1. amorphous InGaZnO4 of low density (5.53 g/cm³), O atom (bonded to 2 In and 1 Zn at 1.91 to 2.08 Å), defect-free, quenched sample 2: r²SCAN with semicore states (remark: such values missed their lab check; a learned potential made the glass) C_Q (e²qQ/h) of ¹⁷O 4.64 MHz